Mo7Ni3 [C2/m, No. 12] / DFT-PBEsol / average Mo-site bond length (12 nearest neighbors): 2.699 angstrom
Mo2W3Ni [Amm2], at 8 GPa / DFT-PBEsol (remark: doubtful: the cells may differ in a second way, such as a distortion that only some of them made, so their differences needn't come from the stated change) / average Mo-site bond length (12 nearest neighbors): 2.796 angstrom